{"formula": "bare (0001)-oriented ruthenium surface", "case": "Cl atom (in ClMoO2; bonded to Mo) of the adsorbed product of the step MoO2Cl2 → MoO2Cl* + Cl*, adsorption density 0.99 nm⁻²", "xc": "PBEsol ΔSCF on r²SCAN+rVV10 geometries", "remark": "not checked against measurements; the product may have lower forms", "core-level Cl 2p3/2 binding-energy shift (relative to Cl bonded to Mo in gaseous MoO2Cl2, after adding the adsorbate-free surface's work function) [eV]": -2.94}
{"formula": "dehydrated a-SiO₂ (strained, exposed Si sites, 1.4 free OH nm⁻²)", "case": "Cl atom (in CH3AlCl; bonded to Al; accepting an H bond from O) of reacted AlMe2Cl (split into CH3AlCl (on O) and CH3 (on Si)), adsorption density 0.69 nm⁻²", "xc": "HSE06 ΔSCF on r²SCAN+rVV10 geometries", "remark": "not checked against measurements; one small patch, and a learned potential made the glass; the surface is metastable, as it has a lower form; other products may be lower", "core-level Cl 2p3/2 binding-energy shift (relative to Cl bonded to Al in gaseous AlMe2Cl) [eV]": 0.26}